[r2SCAN] delafossite silver aluminate [#166]: bulk modulus = 176 GPa
[HSE06] hexagonal calcium strontium chloride (Ca2SrCl6) [#189] (remark: without LO-TO splitting): highest-frequency Γ mode without LO–TO splitting = 241 cm⁻¹
[TASK] orthorhombic silica [#20], at 4 GPa: theoretical band gap Eg = 8.84 eV; vs expt.: SiO2 (phase not stated) at ambient pressure: band gap 9.0 eV (300 K)
[rVV10] CaAgSCl [R-3m]: ΔEf = -1.59 eV/atom